{"compound": "Mg₃CdZn₂Te₆", "space_group": "#8", "method": "GGA-PBEsol", "E_f [eV per atom]": -0.59}
{"compound": "Ti₂VSe₆", "space_group": "#12", "system": "free-standing 2D crystal, 1 ML", "method": "rVV10", "E_f [eV per atom]": -0.82}
{"compound": "IrCu", "space_group": "#12", "method": "r²SCAN+SOC", "E_f [eV per atom]": 0.14}
{"compound": "MoCoSi", "space_group": "#62", "method": "PET-OMat-S (machine-learned potential)", "E_f [eV per atom]": -0.50}
{"compound": "CdAlSbS", "space_group": "#160", "method": "HSE06 hybrid DFT", "E_f [eV per atom]": -0.58}
{"compound": "BaIrRhB2", "space_group": "I-4m2", "method": "r²SCAN+SOC", "E_f [eV per atom]": -0.60}
{"compound": "MnPtSe₃S", "space_group": "#6", "method": "DFT-LDA", "remark": "doubtful: it includes the strain energy of another functional's geometry", "E_f [eV per atom]": -0.36}
{"compound": "TiTaWRu", "space_group": "#99", "method": "PET-MAD-S 1.6 (machine-learned potential)", "E_f [eV per atom]": -0.38}
{"compound": "BaSrGeAs₂", "space_group": "#4", "method": "mBEEF", "remark": "doubtful: it includes the strain energy of another functional's geometry", "E_f [eV per atom]": -1.00}
{"compound": "La₃CePt₁₆In₄", "space_group": "#215", "method": "r2SCAN meta-GGA", "E_f [eV per atom]": -0.89}
{"compound": "CaTcF₆", "space_group": "#225", "method": "GGA-PBEsol", "E_f [eV per atom]": -2.68}
{"compound": "TaMo₃Se₈", "space_group": "#6", "method": "optB88-vdW", "E_f [eV per atom]": -0.69}